Within DFT-LDA, magnesium tetraboride in Pnma (window: 700 1400) (remark: with a line 95% as strong at 969 cm⁻¹) is found to have a frequency of the most intense Raman mode in the 700–1400 cm⁻¹ range of 1143 cm-1.